N2 V1 Zr2 (C2/m, No. 12) was studied in HSE06, where its theoretical band gap equals 0.00 eV.
Within r2SCAN, Al2 Hf1 Ni9 (P4/mmm, No. 123) is found to have a states at the Fermi level of 0.59 per eV per atom.